Q: What does DFT (LDA) give for trigonal CrMoCN (P3m1, No. 156) (remark: doubtful: it includes the strain energy of another functional's geometry)?
A: The formation energy from the elements is -0.48 eV atom⁻¹.

Task: estimate the SG4 result for orthorhombic TaNbW6S12Se4 (Imm2, No. 44) (remark: doubtful: it includes the strain energy of another functional's geometry).
Answer: formation energy from the elements -0.84 eV atom⁻¹